DFT results

[r2SCAN ΔSCF] In-Ga-Zn oxide (amorphous, 4:2:3 metal atomic ratio), O atom (neighbours Zn at 1.92 Å (which has 3 O), Ga at 2.10 Å (5 O), In at 2.10 Å (5 O), In at 2.58 Å (6 O); 3.3 Å from the defect) at an O vacancy (charge 0; the missing O was bonded to 1 In, 1 Ga and 1 Zn; nearest metals Ga at 1.5 Å, In at 1.7 Å, Zn at 2.3 Å, In at 3.2 Å and Zn at 3.4 Å) (remark: not checked against measurements; a learned potential made the glass): core-level O 1s binding-energy shift (relative to its element's mean in the defect-free film) = -0.08 eV